DFT results

Ca2Ag3GaSn4 in P-4m2 | r2SCAN meta-GGA | crystallographic density D_x: 6.50 g/cc
Sr3In9Sn2 in Immm | r2SCAN meta-GGA | crystallographic density D_x: 6.29 g/cc
Ba₂CaMoO₆ in C2/m | r2SCAN meta-GGA | crystallographic density D_x: 5.70 g/cc
cubic Cu₃B₇O₁₃Cl | r2SCAN meta-GGA | crystallographic density D_x: 3.99 g/cc
Ca4GaNbO8 in P21/c | r2SCAN meta-GGA | crystallographic density D_x: 4.00 g/cc
La₂Ni₄Sb₃As in P4̄m2 | r2SCAN meta-GGA | crystallographic density D_x: 8.11 g/cc
C₁₀H₁₀Br₂CdN₂ in Pnnm | r2SCAN+rVV10 | crystallographic density D_x: 2.37 g/cc
BaSrCaZn in P4mm | r2SCAN meta-GGA | crystallographic density D_x: 3.38 g/cc